{"formula": "trigonal CsRbLiRhBr6", "sg": "P3m1, #156", "xc": "B3PW91", "computed band gap [eV]": 3.26}
{"formula": "orthorhombic Ca3BrCl5", "sg": "Amm2, #38", "xc": "DD-RSH-CAM", "computed band gap [eV]": 7.89}
{"formula": "tetragonal VPd3Cu2", "sg": "P4/mmm, #123", "xc": "DFT-HSE06", "computed band gap [eV]": 0.00}
{"formula": "tetragonal Al4C2SSe", "sg": "I-4, #82", "xc": "HSE12s", "computed band gap [eV]": 2.28}
{"formula": "orthorhombic YAl3Si2O10", "sg": "Pnn2, #34", "xc": "r2SCAN+rVV10", "computed band gap [eV]": 5.24}
{"formula": "MgHg3S2Te2", "sg": "Pm", "xc": "DFT-HSE06", "computed band gap [eV]": 0.42}
{"formula": "triclinic MnCo2S4", "sg": "P-1, #2", "xc": "DFT-HSE06", "remark": "not the ground state", "computed band gap [eV]": 0.00}
{"formula": "rhombohedral SbAlO3", "sg": "R3m, #160", "xc": "DFT-HSE06", "computed band gap [eV]": 4.28}
{"formula": "gamma-Ge3N4", "sg": "Fd-3m, #227", "case": "under 2.5 GPa pressure", "xc": "B1WC", "computed band gap [eV]": 3.39}
{"formula": "rhombohedral SnSb2Te4", "sg": "R-3m, #166", "case": "[1-100] axis strained uniaxially by -0.5%", "xc": "LC-ωPBE", "computed band gap [eV]": 3.46}
{"formula": "Ca2CdIBr5", "sg": "Cm", "case": "+1.2% uniaxial strain along [010]", "xc": "HSE06+D3(BJ)", "computed band gap [eV]": 3.76}
{"formula": "rhombohedral Be2CdZn2S5", "sg": "R3m, #160", "case": "under 8 GPa pressure", "xc": "DFT (LDA)", "computed band gap [eV]": 2.08}
{"formula": "MgZnSn2As4", "sg": "I-4", "case": "+2% biaxial strain in the (100) plane, other dimensions held", "xc": "LC-ωPBE", "computed band gap [eV]": 5.18}
{"formula": "hexagonal TaNi6In", "sg": "P-6m2, #187", "xc": "WC", "computed band gap [eV]": 0.00}
{"formula": "hexagonal Zn2Sb", "sg": "P63/mmc, #194", "case": "lattice fixed to that of Au2Sb", "xc": "DFT-HSE06", "computed band gap [eV]": 0.00}
{"formula": "C6N4", "sg": "P21/c", "case": "at 2 GPa", "xc": "GLLB-SC", "computed band gap [eV]": 2.94}